Computed values

PBEsol predicts that a thin (110)-oriented layer of CuPt₃ (about 10 Å thick ({100} on the underlying cubic axes), with Ti for the outermost Pt) has a work function φ of 4.16 eV.
HSE06 gives AgMgSc₄Zn₂(112̄0) surface [R3̄m] (4.8 Å film) a work function φ of 3.76 eV.
r2SCAN gives Sb₃Ti₅(101) surface [I4/mcm] (4.8 Å film) a work function φ of 4.31 eV.
r2SCAN+rVV10 predicts that Ni₂YZn(001) surface [Pmma] (13.0 Å film) has a work function φ of 3.61 eV.
r2SCAN predicts that Al₅SrZn₂(010) surface [Immm] (14.6 Å film) has a work function φ of 4.00 eV.
PBEsol predicts that the (100) surface of HfZrAg [I4mm] (6.4 Å film) has a work function φ of 3.60 eV.
vdW-DF-C09 predicts that the (100) surface of Pt6Ag5 [C2/m] (7.4 Å film) has a work function φ of 5.32 eV.
r2SCAN predicts that AuGaZr(112̄0) surface [P6̄m2] (4.3 Å film) has a work function φ of 4.42 eV.
PBEsol predicts that Fe₂NbV(110) surface [P4/mmm] (5.9 Å film) (remark: doubtful) has a work function φ of 4.51 eV.
LDA gives GaInLaY(110) surface [P4mm] (10.4 Å film) a work function φ of 3.46 eV.
r2SCAN predicts that a thin (010)-oriented layer of FeO₆Sr₂Ta (about 11 Å thick, with Se for the outermost O) has a work function φ of 6.07 eV.
PBEsol predicts that Ag₇Cu(100) surface [Cmmm] (7.8 Å film) has a work function φ of 4.37 eV.
HSE06 predicts that Au₃Sb₂(010) surface [Pbam] (4.2 Å film) (remark: doubtful) has a work function φ of 4.74 eV.
N12 predicts that the (10-10) surface of PdSn [P63/mmc] (7.1 Å film) has a work function φ of 3.88 eV.
r2SCAN predicts that InLa₂Ni₂(100) surface [P4/mbm] (3.8 Å film) (remark: doubtful) has a work function φ of 2.39 eV.
r2SCAN predicts that a (001) film of Mg5In2Sn2 (about 12 Å thick (on the ordered crystal's own axes), with Ga for the outermost In) has a work function φ of 3.78 eV.